PBEsol ΔSCF on r2SCAN+rVV10 geometries predicts that a surface O atom (bonded to Si, and to Si of the adsorbate; 0.5 Å below the adsorbate-free surface's top heavy atom) beside the adsorbed product of the step O-H* + SiH3(NSi2H6) → O-SiH2(NSi2H6)* + H2 on a-SiO2 functionalized with OH at 4.1 groups/nm² (areal coverage of 0.69 per square nanometer) (remark: its lab check passed, but had no case like this; one small patch, and a learned potential made the glass; the surface is metastable, as it has a lower form; the product may have lower forms) has a core-level O 1s binding energy (from the vacuum level of the adsorbate-free surface, calibrated to one measured line) of 537.98 eV and a core-level O 1s binding-energy shift (relative to the substrate's own line) of -0.18 eV.